## a-SiO₂ surface at a coverage of 4.1 OH/nm², band of the antisymmetric Si-Cl stretch of Cl bonded to Si (one mode per cell) at the reacting site after the step O-H* + Si(nPr)Cl3 → O-Si(nPr)Cl2* + HCl, slab model with a cell area of 1.5 nm²
rev-vdW-DF2 results
remark: not checked against measurements; one small patch, and a learned potential made the glass; the product may have lower forms
IR intensity per cell with the field normal to the surface: 51 km/mol